First-principles data

formula & system & functional & remark & result \\
\hline
4H-SiC(0001), with one OH on each top Si atom & aniline adsorbed, 0.98 nm² cell & transition-state theory on HSE06-D3(BJ)//r²SCAN+rVV10 & not checked against measurements; on the hexagonally stacked one of this polytype's two terraces & Arrhenius activation energy Ea,des for desorption of the intact molecule, T = 250 °C 0.54 eV; decadic logarithm of the molecular desorption rate constant in s⁻¹ at 150 °C 10.6; decadic logarithm of the molecular desorption rate constant in s⁻¹ at 250 °C 11.9; decadic logarithm of the molecular desorption rate constant in s⁻¹ at 350 °C 12.7 \\
bare (0001) face of ruthenium & tricarbonyl(trimethylenemethane)ruthenium adsorbed on a full inhibitor layer of acetylacetone (enol) (bound by Hacac → C5H7O2* + ½ H2; 2.5 per nm²), less one molecule per cell,, 1.57 nm² surface unit cell & transition-state theory on optB88-vdW//r²SCAN+rVV10 & not checked against measurements; it binds more strongly between the inhibitors; with estimated vibrations & Arrhenius activation energy Ea,des for desorption of the intact molecule, T = 250 °C 0.74 eV; decadic logarithm of the molecular desorption rate constant in s⁻¹ at 150 °C 8.7; decadic logarithm of the molecular desorption rate constant in s⁻¹ at 250 °C 10.4; decadic logarithm of the molecular desorption rate constant in s⁻¹ at 350 °C 11.6 \\
amorphous Si₃N₄ surface with 4.3 NH₂ nm⁻² and 4.3 NH nm⁻² & tetrakis(dimethylamido)titanium adsorbed on a full inhibitor layer of acetic acid (bound by AcOH + NH2* → C2H3O2* + NH3; 4.3 per nm²), 1.16 nm² surface unit cell & transition-state theory on ωB97M-V//r²SCAN+rVV10 & not checked against measurements; one patch of a glass that a learned potential made; the slab has a lower form; with estimated vibrations & Arrhenius activation energy Ea,des for desorption of the intact molecule, T = 250 °C 0.88 eV; decadic logarithm of the molecular desorption rate constant in s⁻¹ at 150 °C 8.4; decadic logarithm of the molecular desorption rate constant in s⁻¹ at 250 °C 10.4; decadic logarithm of the molecular desorption rate constant in s⁻¹ at 350 °C 11.7 \\
amorphous HfO2 with 6.7 OH per nm² & p-toluidine adsorbed, 1.19 nm² cell & transition-state theory on ωB97M-V//r²SCAN+rVV10 & not checked against measurements; one patch of a glass that a learned potential made & Arrhenius activation energy Ea,des for desorption of the intact molecule, T = 250 °C 1.54 eV; decadic logarithm of the molecular desorption rate constant in s⁻¹ at 150 °C 0.5; decadic logarithm of the molecular desorption rate constant in s⁻¹ at 250 °C 4.0; decadic logarithm of the molecular desorption rate constant in s⁻¹ at 350 °C 6.3; decadic logarithm of the molecular desorption rate constant in s⁻¹ at 450 °C 8.0 \\